Formula  Space group  Theory  Remark  BeAg2SnS4–BeAg2SnTe4 mixing energy (I-4 endmembers as reference) [meV atom⁻¹]
BeAg2SnTe2S2  #5  r2SCANh  doubtful: it includes the strain energy of another functional's geometry  32.61